Computed values

At the r²SCAN level, CsCl-type MnPd shows a lattice constant a of 3.107 Å. As measured, it has a = 3.16 Å (β, CsCl type, approximate). At the r2SCAN+D3(BJ) level, the (100) facet of Ag2Ga2SSe3 in C2 (5.4 Å film) shows an electron affinity of 4.48 eV.